DFT results

Within r²SCAN, CrNi<sub>2</sub>B<sub>4</sub> (space group Immm) is found to have a largest atomic moment of 1.76 μB, a magnetisation of 0.00 T, a size of the spin polarisation at Fermi level of 0.00 % and a lead of parallel spins over the best other order of -34 meV per magnetic atom. Ag<sub>4</sub>Ir<sub>3</sub>V(SO<sub>4</sub>)<sub>8</sub> (space group P-1) was studied in r2SCANh (remark: the magnetic order is undecided), where its largest atomic moment equals 1.57 μB and its magnetisation equals 0.04 T. Within r2SCANh, TiV<sub>2</sub>O<sub>4</sub> (space group Fd-3m) is found to have a largest atomic moment of 2.12 μB, a magnetisation of 0.00 T and a lead of parallel spins over the best other order of -159 meV per magnetic atom. Within r²SCAN, Fe<sub>5</sub>Ir<sub>4</sub> (space group R-3m) is found to have a largest atomic moment of 3.05 μB, a magnetisation of 0.32 T, a size of the spin polarisation at Fermi level of 24 % and a lead of parallel spins over the best other order of -139 meV per magnetic atom. ZrTiSb (space group I4/mmm) was studied in r²SCAN, where its largest atomic moment equals 0.57 μB, its magnetisation equals 0.00 T, its size of the spin polarisation at Fermi level equals 0.00 % and its lead of parallel spins over the best other order equals -11 meV per magnetic atom. Within r2SCAN+rVV10, SrCoOS (space group P6<sub>3</sub>mc) is found to have a largest atomic moment of 2.18 μB, a magnetisation of 0.00 T and a lead of parallel spins over the best other order of -22 meV per magnetic atom. Within r2SCAN+rVV10, Sc<sub>6</sub>In<sub>2</sub>N (space group Fm-3m) (remark: the magnetic order is undecided) is found to have a largest atomic moment of 0.16 μB, a magnetisation of 0.14 T, a size of the spin polarisation at Fermi level of 33 % and a lead of parallel spins over the best other order of 3 meV per magnetic atom. Within r2SCAN+U, terbium iron garnet (Tb<sub>3</sub>Fe<sub>5</sub>O<sub>12</sub>) (remark: 4f moments left out) is found to have a largest atomic moment of 3.98 μB, a magnetisation of 0.24 T and a lead of parallel spins over the best other order of -191 meV per magnetic atom. When Tb3Fe5O12 (Ia-3d) is measured, the saturation magnetisation is 0.0198 T (garnet, 295 K).